Calculated properties

Calculations on ordered Cd$_{0.1}$Zn$_{0.9}$ (Amm2) with DFT-LDA (remark: doubtful: the k-mesh, or the interpolation on it, may be too coarse) yield a density of states within about 0.2 eV of the Fermi level of 0.253 states/eV per atom.
Calculations on Se$_{4}$SnZr (C2/m) (+2% [001] uniaxial strain) with DFT-LDA yield a density of states within about 0.2 eV of the Fermi level of 0.303 states/eV per atom, an energy relative to the unstrained cell of 2.095 meV/atom and a uniaxial stress, positive in tension of 1.301 GPa.
Calculations on RuSi$_{2}$Ti (Pmn2$_{1}$) with GGA-PBEsol yield a density of states within about 0.2 eV of the Fermi level of 0.615 states/eV per atom.
Calculations on ordered NiPdSi$_{1.5}$Ge$_{0.5}$ (Pm) (lattice parameters set to Pt$_{2}$Pd$_{2}$Si$_{3}$Ge values) with MS2 yield a density of states within about 0.2 eV of the Fermi level of 0.330 states/eV per atom.
With WC, we obtain for FePd (Pm$\bar{3}$m) (remark: not the ground state) a density of states within about 0.2 eV of the Fermi level of 1.433 states/eV per atom, a mean Fermi velocity of 2.858 10⁵ m/s, a spin polarisation near the Fermi level of -83.29 % and a largest spin moment on one atom of 3.015 μB. When FePd (P4/mmm) is measured, the ordered moment is 2.9 μB (for Fe, neutron diffraction).
With DFT-LDA, we obtain for NiPtSi (F$\bar{4}$3m) a density of states within about 0.2 eV of the Fermi level of 0.576 states/eV per atom and a mean Fermi velocity of 6.971 10⁵ m/s.
Calculations on ordered Zr$_{0.5}$Ti$_{0.5}$Si$_{2}$ (F222) (+2.4% equibiaxial strain in (001)) with r2SCAN meta-GGA yield a density of states within about 0.2 eV of the Fermi level of 0.342 states/eV per atom.
With GGA-PBEsol, we obtain for C$_{2}$HfTa (R$\bar{3}$m) (+2.4% [1$\bar{1}$00] uniaxial strain) a density of states within about 0.2 eV of the Fermi level of 0.281 states/eV per atom and a mean Fermi velocity of 7.265 10⁵ m/s.
Calculations on ordered W$_{0.5}$Mo$_{0.5}$S$_{3}$ (P4/mmm) (pressure: 4 GPa) with WC (remark: doubtful) yield a density of states within about 0.2 eV of the Fermi level of 0.603 states/eV per atom.
Calculations on L12 Ir$_{3}$Zr (Pm$\bar{3}$m) with GGA-PBE yield a density of states within about 0.2 eV of the Fermi level of 0.710 states/eV per atom and a mean Fermi velocity of 4.989 10⁵ m/s.
With RPBE, we obtain for HfRu$_{4}$Si$_{4}$Sr (C2/m) (-0.8% equibiaxial strain in (010)) a density of states within about 0.2 eV of the Fermi level of 0.480 states/eV per atom.
Calculations on N$_{4}$Ta$_{3}$W (P$\bar{3}$m1) with DFT-LDA yield a density of states within about 0.2 eV of the Fermi level of 0.238 states/eV per atom.
With r2SCAN meta-GGA, we obtain for Nb2AsP (Imm2) (+0.75% uniaxial strain along [001]) (remark: doubtful) a density of states within about 0.2 eV of the Fermi level of 0.159 states/eV per atom.
With PW91, we obtain for HfN$_{2}$W (P$\bar{6}$m2) (+2.4% equibiaxial strain in (0001)) a density of states within about 0.2 eV of the Fermi level of 0.393 states/eV per atom and a mean Fermi velocity of 2.969 10⁵ m/s.
With GGA-PBE, we obtain for LuCu5 (F-43m) (-2% biaxial strain in the (001) plane) a density of states within about 0.2 eV of the Fermi level of 0.509 states/eV per atom.
Calculations on C15 Zn$_{2}$Zr with GGA-PBE yield a density of states within about 0.2 eV of the Fermi level of 1.272 states/eV per atom.